Calculated properties

1. reaction of 1,3-cyclohexadiene (chd*) to cyclo[CH₂CHCHCHCHCH]* + H* on CH₃-covered Ru(0001) with 5.9 CH₃ per nm², 1.02 nm² cell, chd: 1,3-cyclohexadiene: harmonic transition-state theory on RPBE//rev-vdW-DF2 (remark: may be too fast, as any rise to the separated fragments isn't counted; the reactant is unbound in this method, so this means little) log₁₀ of the forward rate constant k_f (s⁻¹) at 200 °C 10.3, log₁₀ of the forward rate constant k_f (s⁻¹) at 300 °C 10.9, log₁₀ of the forward rate constant k_f (s⁻¹) at 400 °C 11.2